monolayer MoSSe (S side down) in contact with Pd(100)
functional: r²SCAN+rVV10 with HSE06 band edges
remark: this method failed a lab check: a barrier's change between two contacts, against spectra
electron Schottky barrier: 0.809 eV
hole Schottky barrier: 1.14 eV

R-3m Bi2Te3(0001) on C2/m AlNbO4(20-1)
functional: r²SCAN+rVV10 with HSE06 band edges
ΔE_v (film relative to the substrate): 1.21 eV
ΔE_c (film relative to the substrate): -3.64 eV

Nb(110) on LaAlO3(10−10) (rhombohedral perovskite structure)
functional: r²SCAN+rVV10
remark: this method failed a lab check: a work of adhesion's change between two substrates
work of interfacial separation per unit area: 1.78 J/m^2
adhesion energy W_ad (capped at twice the metal's surface energy): 1.78 J/m^2
equilibrium wetting angle θ_eq: 106 °

Im-3m Nb(100) on P42/mnm MgF2(100), fit 3
functional: r²SCAN+rVV10
remark: this method failed a lab check: work of separation
interface separation energy: 0.742 J/m^2

LaRu2(111) on top of AlPO4(0001)
functional: r²SCAN+rVV10
remark: this method failed a lab check: work of separation
interface separation energy: 2.72 J/m^2

ZnCl2(010) on SiC(110) (F-43m)
functional: r²SCAN+rVV10 with HSE06 band edges
ΔE_v (film relative to the substrate): -2.19 eV
ΔE_c (film relative to the substrate): 1.16 eV

MnNi12Sb3 [P4/mmm]
functional: DFT (PBEsol)
volume: 12.0 Å³ per atom

Na(110)/ZnTe(110)
functional: r²SCAN+rVV10 with HSE06 band edges
remark: this method failed a lab check: a barrier's change between two metals on one substrate
electron Schottky barrier: 1.31 eV
hole Schottky barrier: 0.724 eV

Cmc21 MoP2(111) on Pnma Sb2S3(100)
functional: r²SCAN+rVV10
remark: this method failed a lab check: work of separation
interface separation energy: 0.646 J/m^2

Mo2N(001) on top of TaN(10-10) (P-6m2)
functional: r²SCAN+rVV10
interface separation energy: 4.04 J/m^2
shortest interfacial contact distance: 2.08 angstrom
work function of the film minus that of the substrate: -1.63 eV

P-3m1 Ag2F(10-10) on Fm-3m CaSe(100)
functional: r²SCAN+rVV10 with HSE06 band edges
remark: this method failed a lab check: a barrier's change between two metals on one substrate
electron Schottky barrier: 2.06 eV
hole Schottky barrier: 0.784 eV

vertical W0.25Mo0.75Te2/PtSSe heterostructure of monolayers
functional: r²SCAN+rVV10 with HSE06 band edges
ΔE_c (top layer relative to the bottom layer): 0.202 eV

PtGe2(010) on top of monoclinic ZrO2(11-1)
functional: r²SCAN+rVV10
shortest interfacial contact distance: 1.85 angstrom
interfacial dipole: 0.626 eV

Im-3m Li(110) on P-3m1 ThCu2P2(0001)
functional: r²SCAN+rVV10
remark: this method failed a lab check: work of separation
interface separation energy: 1.72 J/m^2

La4Rh2Au [I-42d]
functional: DFT (r2SCAN)
ΔH_f: -0.75 eV per atom

CoPt(100) on top of WC(10-10)
functional: r²SCAN+rVV10
interface separation energy: 3.73 J/m^2
shortest interfacial contact distance: 1.81 angstrom
work function of the film minus that of the substrate: -0.930 eV

vertical BN/ZrNI heterostructure of monolayers
functional: r²SCAN+rVV10 with HSE06 band edges
remark: this method failed a lab check: barrier for holes
ΔE_v (bottom layer relative to the top layer): 1.35 eV

cubic CuI(100) on monoclinic Ga2O3(100)
functional: r²SCAN+rVV10 with HSE06 band edges
ΔE_v (film relative to the substrate): 3.35 eV
ΔE_c (film relative to the substrate): 1.73 eV
experiment: the interface of CuI with Ga2O3 (β): valence band offset 0.25 eV (in size, 298 K, CuI film by iodination of sputtered Cu, XPS core-level); the interface of Ga2O3 with CuI: conduction band offset 1.25 eV (in size, XPS Kraut method)

TiN/CdZnTe2(001) interface
functional: r²SCAN with HSE06 band edges
remark: this method failed a lab check: a barrier's change between two contacts on one III–V crystal; this method failed a lab check: a barrier's change between two nitrides or other such compounds on Si or Ge
electron Schottky barrier: 0.584 eV
hole Schottky barrier: 0.893 eV

F-43m SiC(110) on F-43m CdSe(110)
functional: r²SCAN+rVV10 with HSE06 band edges
ΔE_v (film relative to the substrate): 0.00955 eV
ΔE_c (film relative to the substrate): 0.843 eV

monolayer MoSSe (Se side down) in contact with Pd(111)
functional: r²SCAN+rVV10
unrelaxed work of adhesion: 1.29 J/m^2
interlayer distance: 2.40 angstrom
contact work function: 5.28 eV
vacuum level change (sheet-covered minus bare surface): 0.186 eV

PbZrO3/BaZrO3 on PbZrO3(001)
functional: a dielectric-dependent hybrid with spin–orbit coupling
ΔE_v (first layer relative to the second layer): 1.02 eV
calculated band gap E_g of the first layer: 3.49 eV
calculated band gap E_g of the second layer: 5.26 eV

BeO(0001)B on trigonal SiO2(10-10), lattice match 4
functional: r²SCAN+rVV10 with HSE06 band edges
ΔE_v (film relative to the substrate): 1.38 eV
ΔE_c (film relative to the substrate): 3.11 eV

Li2CeP2(0001) on top of MgO(100)
functional: r²SCAN+rVV10
interface separation energy: 0.528 J/m^2
shortest interfacial contact distance: 2.03 angstrom
interfacial dipole: 0.133 eV